optB88-vdW//rev-vdW-DF2 predicts that the reaction of adsorbed Hf(NH<sub>2</sub>)Br to give adsorbed Hf(HBr)(NH) on a slab of HfN(100) terminated by Hf/N (remark: this method puts whole depositions too far uphill; the program warned about an electronic state; a pose with a barely broken bond is lower) has a reaction energy (each species adsorbed separately) of 2.88 eV. r2SCAN molecular dynamics predicts that one impact of a neutral 14 eV Ar atom on graphite(0001) slab (angle to normal: 60°, impact parameters: 1.62 Å and 0.99 Å (two top-layer C atoms), slab temperature: 0 K, depth origin: topmost host atom, positive downward) (remark: one trajectory, not a mean) has a depth of the projectile (at 1.3 fs) of -3.42 Å, a depth of the projectile (at 9.2 fs) of -3.10 Å, a depth of the projectile (at 17.1 fs) of -2.77 Å, a depth of the projectile (at 25.1 fs) of -2.46 Å, a depth of the projectile (at 33.3 fs) of -2.19 Å and a depth of the projectile (at 42 fs) of -1.99 Å. harmonic transition-state theory on r2SCAN+rVV10//rev-vdW-DF2 predicts that *Ta(NH<sub>3</sub>)Cl<sub>2</sub> → *Ta(HCl)(NH<sub>2</sub>)Cl on ε-TaN(10-11) (N-terminated) (remark: the same calculation in rev-vdW-DF2 missed its lab check on barriers; further bonds break past the saddle) has a log10 of the forward rate constant in s⁻¹ (200 °C) of -6.9, a log10 of the forward rate constant in s⁻¹ (300 °C) of -3.5, a log10 of the forward rate constant in s⁻¹ (400 °C) of -1.0 and a log10 of the backward rate constant in s⁻¹ (300 °C) of 6.6. r2SCAN+rVV10 gives an isolated AlN(10-10) slab of 6 cation planes built from the P6_3mc wurtzite phase ((2×1) surface cell of 31 Å², 2 H<sub>2</sub>O adsorbed per side) (remark: not checked against measurements) an energy relative to the bulk wurtzite (P63mc) phase and free H2O at 0 K of -144.1 meV per cation. PBE0-D3(BJ)//ωB97X-D3(BJ) gives the gas-phase dissociative electron attachment e⁻ + SnMe(NH2) → SnMe + NH2⁻ (remark: not checked against measurements) a thermochemical threshold energy at 0 K of 2.61 eV. r2SCAN+rVV10 predicts that HfO<sub>2</sub>:Gd (Pca2₁, 12.5% cation-site substitution, 3.12% of O sites vacant for charge balance) ((001) film, in-plane biaxial strain 0%, a single quasi-random Hf<sub>28</sub>Gd<sub>4</sub>O<sub>62</sub> configuration) has a mean Born effective charge of Gd of 4.00 e, a mean Born effective charge of Hf of 5.14 e and a mean Born effective charge of O of -2.58 e. LAK on r2SCAN geometries gives an O atom (bonded to 3 Ga; 2.95 Å from the defect) at an O vacancy (charge 0; the missing O was bonded to 3 Ga; nearest metals Ga at 1.4 Å, Ga at 1.5 Å, Ga at 2.3 Å, Ga at 3.2 Å and Ga at 3.6 Å) in amorphous Ga<sub>2</sub>O<sub>3</sub> (a-Ga<sub>2</sub>O<sub>3</sub>) (remark: such values missed their lab check; a learned potential made the glass; the sign means little, as η is near 1) a quadrupole coupling C_Q of ¹⁷O of 5.42 MHz. HSE06 ΔSCF on r2SCAN+rVV10 geometries gives a C atom (in C3H8ClOSi; bonded to 2 H and 2 C) of the adsorbed product of the step O-Si(nPr)Cl2* + H2O → O-Si(nPr)Cl(OH)* + HCl (earlier: Si(nPr)Cl3 binds at O-H and loses Cl as HCl) on amorphous SiO<sub>2</sub> with 4.1 OH groups/nm² (adsorbate coverage of 0.69 per nm²) (remark: its lab check passed, but had no case like this; one small patch, and a learned potential made the glass; the surface is metastable, as it has a lower form; the product may have lower forms) a core-level C 1s binding energy (from the vacuum level of the adsorbate-free surface, calibrated to one measured line) of 290.37 eV. RPBE on rescaled r2SCAN geometries gives a freestanding 0.68-nm-thick (110)-oriented thin film of MoSi<sub>2</sub> (molybdenum disilicide) (I4/mmm) (slab of 3 atomic layers, ordered F adlayer (5.6 atoms/nm²) on the top surface) (remark: not checked against measurements) an adsorption energy per F atom (against ½ F2, negative if bound, without zero-point energy) of -3.39 eV. HSE06 on r2SCAN geometries predicts that a Zn atom (bonded to 4 O at 1.99 to 2.05 Å) in amorphous In-Ga-Zn oxide (In:Ga:Zn = 5:1:6) (defect-free, quenched sample 4) (remark: such values missed their lab check; a learned potential made the glass) has a quadrupole coupling C_Q of ⁶⁷Zn of 16.1 MHz. PBEsol + Boltzmann transport predicts that ScCo2Si2 (I4/mmm) (remark: the same calculation in r2SCAN missed its lab check) has a phonon-limited resistivity at 673 K (along a) of 52.1 μΩ cm, a phonon-limited resistivity at 673 K (along c) of 24.6 μΩ cm and a phonon-limited resistivity at 673 K (averaged over directions) of 38.0 μΩ cm. r2SCAN+rVV10 gives a C atom (bonded to O and W, and to O of the surface) of intact adsorbed W(CO)6 on bare a-InGaZnO<sub>4</sub> (adsorbate coverage of 0.86 per nm²) (remark: one small patch, and a learned potential made the glass; a bond of the surface opens) a bond length C-O of 1.26 Å, a bond length C-W of 2.28 Å, a bond length C-O (to the surface) of 1.31 Å and a height above the adsorbate-free surface's top heavy atom of 0.2 Å. r2SCAN+rVV10 gives Hf(NEt2)4 adsorbed on bare β-Mo2N(001) (coverage 0.69 per nm², intact) (remark: this method missed its lab check; the surface is metastable, as it has a lower form) an adsorption energy (negative if bound) of -3.25 eV. ωB97M-V//ωB97X-D3(BJ) gives gaseous TiCl3(NCO) (name: trichloro(isocyanato)titanium) a Ti 3d share of the extra electron's orbital in the relaxed anion of 72 %, a Cl 3p share of the extra electron's orbital in the relaxed anion of 14 %, a share of the extra electron's orbital in the relaxed anion that lies outside the free atoms' occupied shells of 8 % and a root-mean-square radius of the extra electron's orbital in the relaxed anion of 1.4 Å. rev-vdW-DF2 gives an ordered monolayer of the sulfonic acid C18H38O3S (R-SO3H → RSO3* + H*, R = octadecyl, H* on a surface anion) on pristine m-HfO<sub>2</sub>(-111) (2.29 molecules per square nanometre, with 1 in the computational cell) (remark: not checked against measurements) a reaction energy per molecule (from the uncoated surface and the gas, negative if favourable) of -4.60 eV and a reaction energy per area (from the uncoated surface and the gas, negative if favourable) of -10.5 eV/nm². scalar-relativistic LDA gives a single gas-phase pair of neutral Si and Tl atoms (spin-polarized (unrestricted), lowest state found) (remark: unlike r2SCAN's) a net number of unpaired spins (2 Å apart) of 1. r2SCAN+rVV10 gives one Mo atom on free-standing monolayer 1T-PtSe2 with one Se vacancy in the upper face (where it lands from above, in a periodic sheet of 47 atoms) a highest filled level relative to the vacuum (on the atom's side) of -5.59 eV and a lowest empty level relative to the vacuum (on the atom's side) of -5.04 eV. rev-vdW-DF2 predicts that CH<sub>2</sub>NC/Rh(111) (remark: this method missed its lab check) has a formation energy (against CH4(g), NH3(g) and H2(g)) of 2.81 eV. HSE06 predicts that cation-deficient wurtzite Al<sub>0.75</sub>Sc<sub>0.25</sub>N with 2.08% of cation sites vacant to compensate Si on 6.25% of cation sites (0 GPa, Al<sub>32</sub>Sc<sub>12</sub>Si<sub>3</sub>N<sub>48</sub> quasirandom supercell, single configuration) has a longitudinal sound speed along c at open circuit of 9.25 km/s. ωB97M-V//ωB97X-D3(BJ) predicts that the gas-phase protolysis Ir(acac)(CO)2 + CH3OH → Ir(CH3O)(CO)2 + Hacac (Hacac: acetylacetone (enol), acac: acetylacetonate) has a Eckart tunneling factor at the highest transition state (100 °C) of 1, a Eckart tunneling factor at the highest transition state (200 °C) of 1, a Eckart tunneling factor at the highest transition state (300 °C) of 1 and a Eckart tunneling factor at the highest transition state (400 °C) of 1. r²SCAN predicts that molybdenum nickel phosphide (MoNiP<sub>2</sub>) (P6<sub>3</sub>/mmc) has a lattice constant a of 3.333 Å and a lattice constant c of 11.128 Å. vdW-DF2 gives HBr on W(110) precovered with 0.5 ML O in threefold hollow sites, (2×1) cell (coverage 0.88 per nm², reacted: split into Br (on W) and H (on W), 1 Br-H bond opened) (remark: not checked against measurements; other products may be lower) a reactive adsorption energy from the gas (negative if exothermic) of -1.52 eV. HSE06 (partly with r2SCAN force constants) + T-matrix and Boltzmann transport predicts that a Sb dopant on a P site in zinc blende boron phosphide (F-43m) (with 1 × 10²⁰ cm⁻³ of charge-neutral defects) (remark: the same calculation in r2SCAN missed its lab check) has a lattice thermal conductivity at 300 K (with only the defect's mass change) of 161 W/(m K) and a lattice thermal conductivity at 300 K (with only the defect's force-constant change) of 442 W/(m K). harmonic transition-state theory on optB88-vdW//rev-vdW-DF2 predicts that CF<sub>2</sub>C(O)CHC(CF)O* → CC(O)CHC(CF<sub>2</sub>)O* + F* on Cu(111) (remark: the same calculation in rev-vdW-DF2 missed its lab check on barriers) has a log10 of the forward rate constant in s⁻¹ (200 °C) of 7.5, a log10 of the forward rate constant in s⁻¹ (300 °C) of 8.6, a log10 of the forward rate constant in s⁻¹ (400 °C) of 9.4 and a log10 of the backward rate constant in s⁻¹ (300 °C, per site at unit coverages) of 5.5.